Simulation summary

CuBaP [P63/mmc], -0.5% [0001] uniaxial strain by DFT (PBE) -> density of states within about 0.2 eV of the Fermi level 0.190 states/eV per atom
Cs4Ge3S3 [Fmm2], at 1.5 GPa by revTPSS -> density of states within about 0.2 eV of the Fermi level 0.265 states/eV per atom
Pd3Pt2Fe2 [I4/mmm] by WC -> calculated band gap 0.0 eV
Co4GeSi3 [R3], -3.6% biaxial strain in the (10-10) plane, other dimensions held by GFN1-xTB (tight binding) -> energy relative to the unstrained cell 45.97 meV/atom, mean in-plane stress, positive in tension -19.70 GPa
HfNbPb2O6 [P4/mmm] by SevenNet-l3i5 (machine-learned potential) -> lowest optical phonon at the zone centre (negative if imaginary) -82.76 cm⁻¹
L12 Pd3Pt [Pm-3m] by SevenNet-l3i5 (machine-learned potential) -> energy of formation 0.0 eV/atom
InBP2 [P3m1] by PET-MAD-S 1.6 (machine-learned potential) (remark: without LO-TO splitting) -> top optical phonon 706 cm-1
bismuth telluride, 2D slab, both in-plane lattice constants changed by +1% by DFT (PBEsol) -> lowest optical phonon at the zone centre (negative if imaginary) 36.34 cm⁻¹
Y3GaO6 [Cmc21], +1% uniaxial strain along [001], other dimensions held by DFT (PBEsol) -> mean electron mass 0.45 m_e
TlNaTe2 [I-4m2] by DFT (PBEsol) (remark: doubtful) -> density of states within about 0.2 eV of the Fermi level 0.320 states/eV per atom, mean Fermi velocity 9.980 10⁵ m/s
Ag3Ca3PSb2 [P-6] by DFT (PBEsol) (remark: doubtful) -> shear modulus (Hill average) 37.25 GPa, Young's modulus (Hill average) 93.95 GPa, elastic constant C11 107.7 GPa, elastic constant C12 35.58 GPa, elastic constant C13 47.46 GPa, elastic constant C33 115.8 GPa
TiSi3O8 [Cmmm] by B3LYP -> calculated band gap 3.9 eV
Cr2LuLaO6 [Pmc21] by PBE+U -> net moment 0.0 μB/atom
NiCoAl2 [P4/mmm] by DFT (PBE) -> density of states within about 0.2 eV of the Fermi level 0.456 states/eV per atom, spin polarisation near the Fermi level 18.79 %, largest spin moment on one atom 0.530 μB
Sr3HfTi2O9 [P4/mmm], at 16 GPa by DFT (PBE) (remark: doubtful) -> hole mass (harmonic mean over directions) 1.247 m_e
CoTi2Si [F-43m], (001) biaxial strain, ε = +1% by DFT (LDA) -> largest spin moment on one atom 1.230 μB, energy relative to the unstrained cell 2.020 meV/atom, mean in-plane stress, positive in tension 2.518 GPa